{"formula": "monoclinic Zn4CdMg3O8", "sg": "Pm, No. 6", "case": "+1.5% biaxial strain in the (001) plane", "xc": "PBE", "maximum first-shell bond length around magnesium [Å]": 2.039, "lattice strain Δd/d0 of the (001) planes [%]": -1.606}
{"formula": "trigonal ordered W0.375Mo0.625N", "sg": "P3m1, No. 156", "case": "+3% biaxial strain in the (0001) plane, other dimensions held", "xc": "PBE", "average nearest-neighbor distance ⟨dNN⟩ [Å]": 2.186, "shortest bond length from N to its first coordination sphere [Å]": 2.175, "maximum first-shell bond length around nitrogen [Å]": 2.301}